At the GGA-PBEsol level, phi-In2Ag shows a density of states within about 0.2 eV of the Fermi level of 0.397 states/eV per atom.
At the PW91 level, the (10-10) facet of 3R-InAgO2 (5.8 Å film) shows a work function of 5.66 eV.
According to MACE-MPA-0 (machine-learned potential), V(C)^0 in Ge3C (P3m1, no. 156) (36-atom cell, Ge-rich) has a defect formation energy of 0.21 eV.
At the HSE06@PBE level, Sn(C)^0 (site 1 of 3) in SnC (P63mc, no. 186) (36-atom cell) shows a calculated gap between filled and empty levels of 0.923 eV.
At the rigid-ion Morse (force field) level, the (11-20) facet of h-MgO (P63/mmc, no. 194) (5.2 Å film) shows a surface energy of 1.17 J/m². Measurements on MgO (phase not stated) find a surface energy of 1.2 J/m² (single crystal, effective cleavage initiation energy, approximate mean, precracked and tested at 77 K, double-cantilever beam cleavage).
At the GGA-PBE level, the (10-10) facet of Pt2B (P63/mmc, no. 194) (10.2 Å film) shows a mean distance to the nearest neighbour of 2.151 Å, a distance between the film's outermost nuclei of 9.433 Å and a shortest distance between two atoms of 2.090 Å.
According to DFT-LDA, TiNiCl6 (R3, no. 146) (remark: doubtful) has a hole mass (harmonic mean over directions) of 3.191 m_e.
At the GGA-PBEsol level, the (010) facet of AlGaInP3 (Cm, no. 8) (5.9 Å film) shows a calculated band gap of 0.50 eV.
According to GGA-PBEsol, Ru substituting for Co in B2 CoFe (Pm-3m) (25% Ru) has a density of states within about 0.4 eV of the Fermi level of 0.754 states/eV per atom, a spin polarisation near the Fermi level of -32.33 %, a net spin moment of the cell of 17.51 μB and a largest spin moment on one atom of 2.828 μB.
At the GGA-PBE level, the (010) facet of beta-PtI2 (P21/c, no. 14) (8.5 Å film) shows a calculated smallest direct gap of 0.723 eV.
According to PBE+D3(BJ), the (11-20) facet of 2H-GaCuO2 (P63/mmc, no. 194) (7.4 Å film) (remark: doubtful: it includes the strain energy of another functional's geometry) has a surface energy of 1.29 J/m².
According to r2SCAN meta-GGA, Se substituting for O in La6In2CO (P4/mmm) (1 in 4) (remark: doubtful: it includes the strain energy of another functional's geometry) has a substitution energy of 3.27 eV.
At the HSE06 hybrid DFT level, the (0001) facet of SnO2 (P3221, no. 154) (8.3 Å film) shows a calculated smallest direct gap of 3.410 eV. When bulk SnO2 (rutile, P42/mnm) is measured, the band gap is 3.7 eV.
According to GGA-PBE, Cu(Ni) in NiO (R-3m, no. 166) (1 in 14) has a net spin moment of the cell of 1.002 μB and a largest spin moment on one atom of 1.347 μB.
At the GGA-PBEsol level, the (001) facet of Ti7C2N5 (C2/m, no. 12) (13.2 Å film) shows a mean distance to the nearest neighbour of 2.030 Å, a distance between the film's outermost nuclei of 12.22 Å and a shortest distance between two atoms of 1.927 Å.
At the HSE06 hybrid DFT level, Mo2WSe3Te3 (Cm) shows a calculated band gap of 1.22 eV.